Simulation summary

Crystal	Space group	Case	Method	Formation energy [eV atom⁻¹]
La₃Y₂Hf₅N₁₀	No. 12	-	DFT-PBEsol	-1.78
ZnBeO2	P41212	-	DFT-r2SCAN	-2.25
InAsO₃	No. 62	-	DFT-r2SCAN	-1.51
CoRhGeO₅	No. 14	ISPIN = 1	DFT-r2SCAN	-1.27
Sr2Pt(OH)2S2	C2/m	-	DFT-HSE06	-1.64
YBi₁₂Cu₆O₁₄Se₆	No. 99	-	r2SCAN+rVV10	-1.09
CsCdAs	P63/mmc	-	r2SCAN+rVV10	-0.53
BaPtGe	P-6m2	-	DFT-r2SCAN	-0.86